crystal  method  ideal work of separation (W_sep) [J m-2]  closest atomic contact across the interface [angstrom]  interfacial dipole shift [eV]
cubic C (100) with an orthorhombic KO (110) overlayer  r2SCAN+rVV10  0.656  1.43  -3.45